Simulation summary

crystal	system	theory	remark	Zn 1s binding energy shift without final-state effects, relative to the Zn average in the defect-free film [eV]	initial-state Zn 1s core-level shift (CLS) from the same atom's binding energy in the pristine structure [eV]
a-InGaZnO4 at a low density of 5.24 g/cm³	Zn atom (bonded to 4 O; 3.08 Å from the defect) at interstitial H (charge +1; as a hydroxyl; nearest metals Zn at 2.6 Å, In at 2.6 Å, In at 2.7 Å, Zn at 2.9 Å and Zn at 3.1 Å)	r2SCAN	not checked against measurements; a learned potential made the glass; without the cell's charged background, about 0.2 eV higher per unit of positive charge; with the core hole its sign may differ	-0.34	0.10